Computed values

| crystal | symmetry | case | theory | remark | result |
|---|---|---|---|---|---|
| wurtzite BeO | P63mc | 300 K, relaxation-time approximation | HSE06 (partly with r2SCAN force constants) + Boltzmann transport (3- and 4-phonon and isotope scattering) | - | phonon frequency (below which 10% of the heat is carried) 2.6 THz; phonon frequency (below which 50% of the heat is carried) 11 THz; phonon frequency (below which 90% of the heat is carried) 16 THz |
| interstitial B at the coincidence interface of C54 TiSi2(001) with bcc Ta(110) | - | most stable site, one solute atom per 1.18 nm², matched at 6:15 surface cells, rotated by 10.7°, Ta strained by 1.6% and 0.2%, with a the shortest axis and c the longest | r²SCAN | an idealized interface, with no sites tried inside the Ta | shortest B-Si distance from the solute 1.97 Å; shortest B-Ta distance from the solute 2.21 Å; shortest B-Ti distance from the solute 2.41 Å; Bader charge of the B solute -2.22 e; Voronoi volume of the B solute 10.2 Å³ |
| bare (110)-oriented molybdenum surface | - | Hf atom (bonded to 10 C and 2 Cl, and to 2 Mo of the surface) of intact adsorbed HfCp2Cl2, coverage 0.89 × 10¹⁴ cm⁻² | RPBE ΔSCF on r2SCAN+rVV10 geometries | its lab check passed, but had no case like this; its calibration, in a metal, may not carry over; at best metastable, as a reacted form is lower; less sure for a transition metal in a compound | core-level Hf 4f7/2 binding energy (from the Fermi level, calibrated to one measured line) 16.18 eV |
| Si(100)-(2×1), with one NH2 and one H on each dimer, and every NH2 on the same side of the row | - | Hf atom (in Cl3Hf; bonded to 3 Cl, and to 2 N of the surface) of the adsorbed product of the step N-H* + HfCl4 → N-HfCl3* + HCl, coverage 0.85 per nm² | HSE06 ΔSCF on r2SCAN+rVV10 geometries | its lab check passed, but had no case like this; its calibration, in a metal, may not carry over; the product may have lower forms; less sure, as electrons probably drifted into a level that the hole pulls down; less sure for a transition metal in a compound | core-level Hf 4f7/2 binding energy (from the vacuum level of the adsorbate-free surface, calibrated to one measured line) 20.77 eV |
| interstitially incorporated Li in amorphous Si2N2O | - | q = +1, average of the lowest-energy sites of the cells | r²SCAN | a learned potential made the glass; the guest binds to a flaw of the glass in some cells | Bader charge of Li 0.91 e; net spin moment 0 μB |
| gas-phase ion-pair formation e⁻ + HfCl(NMe2)2 → Hf(NMe2)2⁺ + Cl⁻ + e⁻ | - | - | r2SCAN-D4//ωB97X-D3(BJ) | not checked against measurements | thermochemical threshold energy at 0 K 7.47 eV |
| bare W(110) | - | reaction MoOCl4 → MoOCl3* + Cl* at a full inhibitor layer of bis(dimethylamino)dimethylsilane (bound by SiMe2(NMe2)2 → SiC4H12N* + C2H6N*; 1.3 per nm²), less one molecule per cell,, 1.48 nm² cell, gas at 10 Pa | transition-state theory on rev-vdW-DF2//r2SCAN+rVV10 | not checked against measurements; an upper limit; with estimated vibrations | log10 of the reaction probability per collision (400 °C) 0.0 |
| Ge | - | Cr_Ge | HSE06 | a further charge may be stable; this method missed its lab check | highest stable charge 0.00 e; lowest stable charge -1 e |
| the reaction CCHCHCHC* → CCHCHCC* + H* on Al/Co-terminated CoAl(110) | - | - | RPBE//rev-vdW-DF2 | not checked against measurements | reaction energy (each species adsorbed separately) 0.56 eV |
| elementary step SiClN(CH3)2* → SiN(CH3)2* + Cl* over the silicon-terminated (021) facet of C49-phase TiSi2 (axis convention a < c < b) | - | - | r2SCAN+rVV10//rev-vdW-DF2 | not checked against measurements | reaction energy (each species adsorbed separately) -0.52 eV |
| LuAu2 | I4/mmm, #139 | r2SCAN-optimized geometry | LAK + Boltzmann transport with a constant mean free path | not checked against measurements | transverse orbital magnetoresistance Δρ/ρ (averaged over three axes, with field times mean free path at 100 T nm) 0.48 %; transverse orbital magnetoresistance Δρ/ρ (averaged over three axes, with field times mean free path at 1000 T nm) 19 %; longitudinal orbital magnetoresistance Δρ/ρ (averaged over three axes, with field times mean free path at 100 T nm) 0.24 %; longitudinal orbital magnetoresistance Δρ/ρ (averaged over three axes, with field times mean free path at 1000 T nm) 10 % |
| the reaction CF3C(O)2CC(CF3)O* → CC(CF3)O* + CF3C(O)O* on Rh(211) | - | - | rev-vdW-DF2 | this method missed its lab check | activation barrier from the adsorbed reactant 0.31 eV |
| O vacancy with added Cl near the interface of orthorhombic Hf0.5Zr0.5O2(100) on amorphous SiO2 | - | in orthorhombic Hf0.5Zr0.5O2, 0.3 Å from interface 1 | HISS | one site in one model; includes a wider rearrangement of the stack; not checked against measurements | binding energy (positive if bound) relative to a free Cl atom (charge +2 before and after) -0.10 eV; binding energy (positive if bound) relative to a free Cl atom (charge +1 before and after) 4.08 eV; binding energy (positive if bound) relative to a free Cl atom (charge 0 before and after) 2.01 eV; binding energy (positive if bound) relative to a free Cl atom (charge -1 before and after) 2.98 eV; binding energy (positive if bound) relative to a free Cl atom (Fermi level at mid-gap of orthorhombic Hf0.5Zr0.5O2) 1.99 eV; binding energy (positive if bound) relative to a free Cl atom (Fermi level at the CBM of orthorhombic Hf0.5Zr0.5O2) 2.34 eV |
| Nb3S4 | P63/m, #176 | r2SCAN-optimized geometry | LAK + Boltzmann transport with a constant mean free path | the same calculation in r2SCAN missed its lab check; the mean Hall coefficient's sign depends on the scattering that is assumed; so anisotropic that a polycrystal's value can lie far from the mean | ordinary weak-field Hall coefficient at 295 K (negative if electron-like) (field along a) 1.74 ×10⁻¹⁰ m³/C; ordinary weak-field Hall coefficient at 295 K (negative if electron-like) (field along c) 28.5 ×10⁻¹⁰ m³/C; ordinary weak-field Hall coefficient at 295 K (negative if electron-like) (averaged over directions) 10.7 ×10⁻¹⁰ m³/C |
| the gas-phase dissociation SnOF2 → SnF2 + O | - | - | ωB97M-V//ωB97X-D3(BJ) | not checked against measurements | bond dissociation energy at 0 K 1.80 eV |
| GaN | P63mc, #186 | Fe substituting for Ga at an a-type threading edge dislocation (TED), Burgers vector 1/3⟨11-20⟩, line along [0001], glide plane (1-100), core structure: 5/7 ring, one defect per 10.4 Å of line | HSE06 on r2SCAN geometries | the same calculation in r2SCAN missed its lab check in Si | binding energy to the dislocation (positive if they attract, Fermi level 1.6 eV above the valence band) 1.09 eV; binding energy to the dislocation (positive if they attract, Fermi level 2.8 eV above the valence band) 0.92 eV |